DFT results

Task: estimate the r2SCAN result for cleavage fracture along a (100) sheet of H_i defects in Ga<sub>2</sub>O<sub>3</sub> (gallium oxide) [C2/m, no. 12] (β-gallia type, setting with b < c < a and β = 104°, 1 H per 1×1 surface cell (5.64 per nm²), no net charge, cut where adjacent planes are 1.83 Å apart, O outermost on both sides) (remark: not checked against measurements).
Answer: change in relaxed work of separation per H atom (bulk-to-surface segregation energy, negative if embrittling) -0.66 eV, relative change in relaxed work of separation with respect to the pure crystal -43.7 % and relaxed work of separation W<sub>sep</sub> (both surfaces combined) 0.772 J/m2